Calculated properties

According to r2SCAN+rVV10, P42/nmc-phase Hf₀.₅Zr₀.₅O₂ whose cation sites are 6.25% La and whose O sites are 1.56% vacant, the vacancies compensating the dopant (clamped to the polar phase's (001) plane at -1% biaxial strain, in its own lowest orientation, one quasi-random Hf15Zr15La2O63 cell) has a volume per cation site of 33.64 Å³ and a mean in-plane stress (positive if tensile) of -3.7 GPa.